DFT results

With harmonic transition-state theory on rev-vdW-DF2, we obtain for the reaction MoCp2Cl2* + Zn* → MoCp2Cl* + ZnCl* on Mo(110) (remark: this method missed its lab check on barriers; an adsorbate's ring lies on the surface, and has nearly left its metal; the barrier may be far too high, as the path may not begin at the reactant's lowest pose; DFT didn't follow the whole path) a log10 of the backward rate constant in s⁻¹ (300 °C, per site at unit coverages) of -25.5.